DFT results

r2SCAN+rVV10 predicts that one N2 molecule in hydrogenated silicon nitride glass (SiN:H, H atomic fraction 20%) represented by Si₄₄N₆₂H₂₆ (at one cell's lowest site, centred 2.1 Å from the nearest atom of the undisturbed glass, closest contact N to H 1.99 Å, at rest) (remark: the glass is a bond-switching model; for the intact gas, which may also react with the glass) has a highest harmonic frequency from the guest-only partial Hessian of 2450 1/cm, a 2nd largest harmonic wavenumber of the guest species with the host immobilized of 270 1/cm, a harmonic vibrational frequency of the guest's 3rd highest mode with the glass atoms frozen of 250 1/cm, an ω_harm of the guest (4th highest mode, fixed host) of 160 1/cm, an ω_harm of the guest (5th highest mode, fixed host) of 140 1/cm and an ω_harm of the guest (6th highest mode, fixed host) of 80 1/cm. HSE06 gives an interstitial O2 molecule in amorphous In-Ga-Zn oxide (In:Ga:Zn = 2:1:3) (at a site beside a void where it rests at charge 0 as a triplet O2 molecule, with O bonded to no metal, and O bonded to no metal, Fermi level at the conduction band minimum, against O2 gas) (remark: a learned potential made the glass; not checked against measurements, and a related check on crystals missed; without dispersion; one site in one model) an E_form, charge state 0 of 0.75 eV, an E_form, charge state -1 of 0.58 eV and an E_form, charge state -2 of 0.01 eV. B2GP-PLYP-D3(BJ)//ωB97X-D3(BJ) gives the gas-phase dissociative ionization e⁻ + ZnMe(OCH2CF3) → ZnMe⁺ + OCH2CF3 + 2 e⁻ (remark: not checked against measurements) a thermodynamic threshold energy at 0 K of 11.27 eV. HSE06 on r2SCAN geometries gives an O atom (bonded to 1 In, 1 Ga and 2 Zn; 3.17 Å from the defect) at an O vacancy (charge 0; the missing O was bonded to 2 In, 1 Ga and 1 Zn; nearest metals Zn at 1.5 Å, Ga at 1.6 Å, In at 2.3 Å, In at 2.6 Å and Zn at 3.8 Å) in low-density amorphous InGaZnO₄ (5.53 g/cm³) (remark: such values missed their lab check; a learned potential made the glass) a nuclear quadrupole coupling constant C_Q of ¹⁷O of -4.23 MHz. r2SCAN gives Pdᵢ in monoclinic HfO₂ [P2₁/c] (remark: this charge state isn't settled) a Bader charge of the Pd atom in charge state +3 of 1.06 e. PBEsol gives C_{O} in ZnO (neutral, 2 unpaired electrons) (remark: from a small supercell, whose images affect the defect strongly) a C–Zn interatomic distance (4 closest Zn neighbours) of 1.98 Å and a harmonic carbon–zinc stretch constant for the 4 closest zinc atoms of 6.1 eV/Å². r2SCAN gives O trapped at a vacancy in Au [Fm-3m] (O next to 3 Au, including the vacancy's formation, O taken from H2O with release of H2) (remark: not checked against measurements) a solution energy without ZPE correction of 3.72 eV and a heat of solution with zero-point correction of 3.47 eV. HSE06 ΔSCF on r2SCAN+rVV10 geometries gives the (0001) face of AlN with three quarters of its outermost aluminum atoms bound to NH₂ and the remainder to NH₃ (remark: its lab check passed, but had no case like this; the slab has an unscreened polarization field; its calibration, in a metal, may not carry over) an EB(Al 2p3/2) (interior site ~6 Å deep, E_vac = 0, calibrated to one experimental line) of 77.35 eV. r2SCAN predicts that an O atom (bonded to 1 Ga and 2 Zn at 1.82 to 1.95 Å) in a-InGaZnO (In:Ga:Zn = 5:1:3) (defect-free, quenched sample 1) (remark: such values missed their lab check; a learned potential made the glass) has a nuclear quadrupole coupling constant C_Q of ¹⁷O of 4.48 MHz and a quadrupolar asymmetry of 0.67. r2SCAN+rVV10 gives wurtzite GaN containing 16.7 at.% lanthanum relative to total cations ((0001) film at 0% biaxial strain, one quasi-random Ga40La8N48 cell) an average Bader charge of Ga of 1.63 e, an average Bader charge of La of 1.85 e and an average Bader charge of N of -1.66 e. r2SCAN+rVV10//PBE0-D3(BJ) gives the gas-phase reaction WO2Cl2 → WO2Cl + Cl a molar reaction enthalpy at 298 K of 458.1 kJ/mol. LAK on r2SCAN geometries predicts that a Zn atom (bonded to 4 O; to 5 O without the defect; 3.11 Å from the defect) at an O vacancy holding two H (charge 0; as two H on metals; the missing O was bonded to 2 In and 2 Zn; nearest metals Zn at 1.8 Å, In at 2.2 Å, In at 2.4 Å, Zn at 3.0 Å and Ga at 3.4 Å) in a-InGaZnO (In:Ga:Zn = 1:1:2) (remark: such values missed their lab check; a learned potential made the glass) has a C_Q(⁶⁷Zn) of -26.5 MHz. B2GP-PLYP-D3(BJ)//ωB97X-D3(BJ) predicts that the gas-phase ion-pair formation e⁻ + TeCl(NEtMe) → TeCl⁻ + NEtMe⁺ (rearranged) + e⁻ (remark: not checked against measurements) has a thermodynamic threshold energy at 0 K of 4.90 eV. rev-vdW-DF2 predicts that an ordered monolayer of the phosphonic acid C11H25O3P (R-PO(OH)2 → RPO3H* + ½ H2, R = undecyl) on bare W(110) surface (4.04 molecules per nm², 2 per cell) has a number of gauche defects in the tails of 0 per cell, a mean molecule–substrate bond count of 3 per molecule and a mean d(O_mol–W_surf) of 2.30 Å. rev-vdW-DF2 predicts that Cl substituting for Si at the coincidence interface of Pnma NiSi(010) with two sheets of graphene (one solute atom per 1.13 nm², matched at 4:21 surface cells, rotated by 12.6°, graphene strained by 2.4% and 1%) (remark: the same calculation in r2SCAN missed its lab check; an idealized interface, with no sites tried inside the graphene) has a ΔW_sep per solute atom (Rice-Wang), solute on the NiSi fracture surface, negative for embrittlement of -0.54 eV. ωB97M-V//ωB97X-D3(BJ) predicts that gaseous Si(NHMe) (name: (methylamido)silicon) has a ground-state spin multiplicity (2S + 1) of 2.